[HSE06 hybrid DFT] Pd₂Co₃ (P3m1), Ag_Pd defect (site 2 of 4), 25% Ag doping: density of states within about 0.4 eV of the Fermi level = 0.386 states/eV per atom, spin polarisation near the Fermi level = -40.85 %, net spin moment of the cell = 13.77 μB, largest spin moment on one atom = 2.370 μB
[DFT-LDA] ordered FeGa₀.₂₅Al₀.₇₅ (Pmmm): density of states within about 0.4 eV of the Fermi level = 1.159 states/eV per atom, spin polarisation near the Fermi level = -49.96 %, largest spin moment on one atom = 0.883 μB